First-principles data

vdW-DF3-opt1 gives the (100) surface of CdZn2O3 (space group I-4m2) (9.9 Å film) (remark: doubtful: it includes the strain energy of another functional's geometry) a surface energy of 1.06 J/m2.